monoclinic C$_{2}$H$_{2}$O$_{4}$ (P2$_{1}$/c) / r²SCAN+rVV10 / energy separation between the two highest valence bands 0.10 eV
monoclinic V$_{3}$Sb$_{4}$ (C2/m) / DFT (r2SCAN) / D(E$_{F}$) 0.20 per eV per atom
trigonal AcScMoO$_{6}$ (P312) / DFT (r2SCAN) / energy separation between the two highest valence bands 0.30 eV
monoclinic Cs$_{2}$NaMn(CN)$_{6}$ (P2$_{1}$/c) / DFT (r2SCAN) / 44 component of the elastic stiffness tensor in Voigt notation 6.6 GPa / 55 component of the elastic stiffness tensor in Voigt notation 5.3 GPa / 66 component of the elastic stiffness tensor in Voigt notation 12.5 GPa / 15 component of the elastic stiffness tensor in Voigt notation -0.2 GPa / 25 component of the elastic stiffness tensor in Voigt notation -0.5 GPa / 35 component of the elastic stiffness tensor in Voigt notation 0.2 GPa
NaNiF4 (P21/c) / r²SCAN+U / magnetic moment per atom 0.17 μB per atom
tetragonal Sc$_{4}$CON$_{2}$ (I4/mmm) / DFT (r2SCAN) / L* 62 / a* 0.00 / b* value -2 / C* (CIELAB color) 2
tetragonal TiRhPt$_{2}$ (P4/mmm) / DFT (r2SCAN) / resistivity–mean free path product along the worst axis 11.5 ×10⁻¹⁶ Ω m²
orthorhombic CuScSnS$_{3}$ (Cmc2$_{1}$) / r²SCAN shifted to the HSE06 gap / RI at 589 nm (along a) 3.48 / index of refraction for b-polarized light (589 nm) 3.46 / refractive index along the c axis at 589 nm 3.52
tetragonal TiCrCo$_{2}$ (P4/mmm) / DFT (r2SCAN) / 11 component of the elastic stiffness tensor in Voigt notation 327 GPa / 12 component of the elastic stiffness tensor in Voigt notation 86.1 GPa / 13 component of the elastic stiffness tensor in Voigt notation 127 GPa / 33 component of the elastic stiffness tensor in Voigt notation 305 GPa / 44 component of the elastic stiffness tensor in Voigt notation 128 GPa / 66 component of the elastic stiffness tensor in Voigt notation 78.5 GPa
monoclinic NaH$_{3}$Se$_{2}$O$_{6}$ (P2$_{1}$/c) / DFT (r2SCAN) / CBM effective mass 1.80 m₀
Sr2Au3Zn4Al (P-4m2) / DFT (r2SCAN) / average Sr Bader charge 1.43 e / average Au Bader charge -1.17 e / average Zn Bader charge -0.01 e / average Al Bader charge 0.69 e
orthorhombic Hf$_{2}$ZrNiPt$_{2}$Al$_{3}$ (Amm2) / DFT (r2SCAN) / average Hf Bader charge 1.73 e / average Zr Bader charge 1.67 e / average Ni Bader charge -3.17 e / average Pt Bader charge -3.01 e / average Al Bader charge 1.35 e
tetragonal ordered ScGa$_{0.8}$Al$_{0.2}$ (P4/mmm) / DFT (r2SCAN) / electron occupation of the 3p subshell per aluminum atom 2.3 / band center ε_3p − E$_{F}$ of occupied Al states -2.82 eV
tetragonal Ba$_{2}$AuO$_{4}$ (I4/mmm) / DFT (r2SCAN) (remark: metallic, and in good metals electrons carry most of the heat) / electronic contribution to the thermal conductivity (WF law, PBEsol, 300 K) 17 W/mK / Pugh's ductility index (B/G) 2.24 / longitudinal wave speed c$_{L}$ 4.71 km/s / transverse sound velocity 2.49 km/s / mean sound velocity v$_{m}$ 2.79 km/s / θ$_{Debye}$ 327 K / minimum phonon thermal conductivity 0.84 W/mK
InGaSeS (P-3m1) / r²SCAN+rVV10 shifted to the HSE06 gap / calculated absorption onset energy minus bandgap 0.15 eV / absorption threshold for vertical transitions at α = 10 μm⁻¹ 3.28 eV / optical absorption coefficient for vertical transitions at a wavelength of 589 nm 1.6 per μm / photovoltaic efficiency limit of a 0.5 μm film from direct optical transitions 22.1 %
Mg3Ag4 (I4/mmm) / DFT (r2SCAN) / wavelength at the reflectance minimum 500 nm / reflectance R(λ$_{dip}$) 62 %